Nb5Ir7 [Pmm2]
functional: HISS+SOC
electronic density of states near the Fermi level (within about 0.4 eV): 0.611 states/eV per atom

Sc8As3PTe3 [R-3m], neutral Sc vacancy (5-fold site), 30-atom cell
functional: vdW-DF3-opt1
remark: doubtful: the average over energy may be far from the value at the Fermi level itself, and can even change the other way
electronic density of states near the Fermi level (within about 0.4 eV): 0.572 states/eV per atom

Pt3S2Se2Te2 [Cm], neutral S self-interstitial (S_i), supercell of 36 atoms
functional: r2SCAN+D3(BJ)
electronic density of states near the Fermi level (within about 0.4 eV): 0.229 states/eV per atom

Cs4PtO4 [I4/m], F on the O site (F_O), sublattice concentration 1/16
functional: r2SCAN
electronic density of states near the Fermi level (within about 0.4 eV): 0.690 states/eV per atom